Calculated properties

compound, symmetry, case, theory, remark, result
alpha-Si3N4, P31c, "Ti on Si's site, on the 6c site with 4 N neighbours at a mean 1.74 Å", DD-RSH-CAM, less sure for a partly filled d or f shell; a charge may not be stable; the carriers may be the host's own; this method missed its lab check, transition level ε(2-/3-) measured from the VBM 7.07 eV; transition level ε(2-/3-) measured down from the CBM 0.19 eV; transition level ε(3-/4-) measured from the VBM 7.21 eV; transition level ε(3-/4-) measured down from the CBM 0.05 eV
clean tantalum (110) surface, -, "ordered monolayer of the phosphonic acid C7H9O3P (R-PO(OH)2 → RPO3H* + ½ H2, R = benzyl), 4.35 molecules/nm², 2 per cell", BEEF-vdW on rev-vdW-DF2 geometries, this kind of calculation missed its lab check; such changes were mostly too negative, work function difference (coated minus uncoated) -2.33 eV
otherwise clean (110)-oriented GaAs surface, -, "reaction CH3* + H* → CH4(g) (recombinative desorption) at two bonded surface atoms (Ga-CH3 and N-H), 1.35 nm² supercell", r2SCAN+rVV10, -, "ZPVE correction to the activation barrier -0.15 eV; change in the reaction energy on including ZPE, with the products fully separated -0.07 eV"
hydroxylated bixbyite In2O3(111) substrate with 3.4 × 10¹⁴ bridging OH groups/cm², -, "C atom (in C2H6In; bonded to 3 H and In; C-In 2.17 Å) of the adsorbed product of the step O-H* + InMe3 → O-InMe2* + CH4, areal coverage of 0.56 per square nanometer", r2SCAN ΔSCF on r2SCAN+rVV10 geometries, "its lab check passed, but had no case like this; the product may have lower forms", "C 1s core ionization energy (relative to the vacuum level of the surface with no adsorbate, calibrated using one experimental peak) 288.34 eV"